Calculated properties

formula, space group, functional, result
Hf₅ZrRu₆, Cmmm, DFT-PBEsol, softest optical mode frequency at q = 0 (negative if unstable) 92.18 cm-1
Ca₄As₂ClI, C2/m, DFT-HSE06, density 3.366 g/cc; mean nearest-neighbour distance 2.994 Å; mean separation ⟨d⟩ between chlorine and its 6 closest neighbors 3.153 Å